diamond cubic silicon [Fd-3m], substitutional Te impurity next to F at an interstitial site (Te_Si–F_i), most stable geometry for each charge state; HSE06 (remark: one charge would lose its carrier to a band); (0/+1) thermodynamic transition level above the valence band edge: 1.15 eV; pressure coefficient of the energy separation from the VBM up to the (+1/0) level: -12 meV/GPa; pressure coefficient of E_C − ε(+1/0): -6 meV/GPa
indium gallium oxide (amorphous, 1 In per 1 Ga), O atom (neighbours Ga at 2.02 Å (which has 5 O), In at 2.17 Å (5 O), In at 2.19 Å (6 O), Ga at 2.27 Å (4 O); 2.37 Å from the defect) at an O vacancy (charge 0; the missing O was bonded to 3 In and 1 Ga; nearest metals Ga at 1.8 Å, In at 1.8 Å, In at 2.2 Å, In at 2.5 Å and Ga at 3.3 Å); LAK with a full core hole on r2SCAN geometries (remark: such values missed their lab check; a learned potential made the glass); O K-edge XANES onset shift (same atom, with defect minus without): -0.59 eV; change in oxygen K-edge X-ray absorption centroid energy from that of the same atom without the defect: -0.16 eV
α-cristobalite SiO2(101) slab terminated with F at an areal density of 4.9 nm⁻², etch step (*O)2SiF2 + ClF3(g) → (*O)SiF3 + *OClF2 (ClF3 breaking the Si-O back bond; once the site has reacted with 1 HF), simulation cell of 1.63 nm²; rev-vdW-DF2//r2SCAN+rVV10 (remark: not checked against measurements; other bonds change too); energy change on forming the product from the separated reactants: -0.26 eV
rearranged form of fluorinated monoclinic ZrO2(-111), with F, after replacing 3.0 O per nm² by 2 F each, reaction O(surface) + 2 HF(g) → 2 F(surface) + H2O(g), 1.33 nm² cell; RPBE//r2SCAN+rVV10 (remark: not checked against measurements; a rebuilt layer, which a real surface needn't reach); mean differential reaction energy over the range from zero to this coverage: -0.95 eV; mean ΔE_rxn from 2.3 nm⁻² up to this coverage: -0.49 eV
one C atom filling a single Ti vacancy 3.8 Å beneath the Si/Ti-terminated (0001) facet of Ti5Si3, relaxed C position: off-site; rev-vdW-DF2; height of the carbon atom over the uppermost atoms of the pristine surface: -4.40 Å; off-site displacement of C: 1.25 Å; r(C–nearest Si): 1.97 Å; r(C–nearest Ti): 2.07 Å; net Bader charge of C: -1.86 e; maximum host-atom displacement Δr_max: 0.30 Å
amorphous InGaZnO4 (cooled at 270 K/ps), O atom (bonded to 2 In and 1 Ga; to 3 In and 1 Ga without the defect; 3.72 Å from the defect) at an O vacancy holding two H (charge +2; as one H on metal and a hydroxyl; the missing O was bonded to 1 In, 1 Ga and 2 Zn; nearest metals Ga at 1.8 Å, Zn at 2.1 Å, In at 2.3 Å, Zn at 2.5 Å and Zn at 3.3 Å); r²SCAN (remark: such values missed their lab check; a learned potential made the glass); NQCC C_Q for ¹⁷O: 4.16 MHz; η_Q: 0.52
gas-phase reaction Co(nacnac)2 → Co(nacnac) + nacnac, nacnac: N,N'-dimethyl-2,4-pentanediiminato; a collision-limit estimate on ωB97M-V//PBE0-D3(BJ) (remark: not checked against measurements); upper limit of log10 k∞ (k∞ in s⁻¹) at 200 °C: -25.6; upper limit of log10 k∞ (k∞ in s⁻¹) at 300 °C: -17.4; upper limit of log10 k∞ (k∞ in s⁻¹) at 400 °C: -11.6
ligand detachment step Al(N(CH3)3)(a) → Al(a) + N(CH3)3(a) on the Cu(111) slab; optB88-vdW//rev-vdW-DF2 (remark: the same calculation in rev-vdW-DF2 missed its lab check); barrier height from the adsorbed reactant to the transition state: 0.76 eV
O vacancy with two H inside, in amorphous InZnO (cation ratio In:Zn = 2:1), mean over sites, Fermi level at the conduction band minimum, against ½O2 and ½H2; DD-PBE0 (remark: a learned potential made the glass; not checked against measurements); defect formation energy E^f[X^q] for q = +2: 1.88 eV; defect formation energy E^f[X^q] for q = 0: 3.38 eV
γ-TiAl(110) (Al-terminated) with an atomic F adlayer, in-plane cell area 1.37 nm²; r2SCAN+rVV10//rev-vdW-DF2 (remark: not checked against measurements; lies above a mixture of thinner and denser layers in rev-vdW-DF2; the slab's lower magnetic state isn't used); mean energy of formation per adsorbate from F2(g) at 4.4 per nm²: -4.59 eV
CdLi2Pb [F-43m], crystal structure from r2SCAN; HSE06 + Boltzmann transport with a constant mean free path (remark: the same calculation in r2SCAN missed its lab check; the lattice has imaginary phonons at 295 K in one or more functionals); ordinary low-field Hall coefficient R_H at 295 K (negative for electrons): -12.2 ×10⁻¹⁰ m³/C
Zn-doped rocksalt AlN with 18.8% cation substitution and charge-compensating vacancies on 6.25% of the nitrogen sites, cell and ions relaxed to zero stress, single Al39Zn9N45 SQS cell; HSE06 on r2SCAN+rVV10 geometries (remark: this method missed its lab check); calculated VBM–CBM gap (counting any defect levels): 2.78 eV
gaseous Ge(OMe)3⁺, singlet, cation of: trimethoxogermanium; ωB97X-D3(BJ); ZPVE: 3.472 eV
unimolecular decomposition of BFBr(g) to BBr(g) and F(g); PBE0-D3(BJ)//ωB97X-D3(BJ) (remark: not checked against measurements); bond dissociation energy (BDE) at 0 K: 5.66 eV
titanium disilicide [Fddd], Ag atom occupying a Ti lattice site (Ag_Ti), a < b < c; r²SCAN; defect relaxation volume (192-site supercell): 4.4 Å3; distance from the point-defect atom to the closest silicon atom: 2.63 Å; Bader charge on the Ag point-defect atom: -0.28 e
wurtzite AlN doped with 16.7% In on the cation sites, single-domain (0001) epitaxial film, -3% biaxial strain, alloy modeled by one Al40In8N48 SQS; LDA (remark: not checked against measurements); piezoelectric stress constant e33: 0.99 C m⁻²; piezoelectric stress constant e31: -0.81 C m⁻²; piezoelectric stress constant e15: -0.60 C m⁻²; clamped-film piezoelectric coefficient e31,f: -1.08 C m⁻²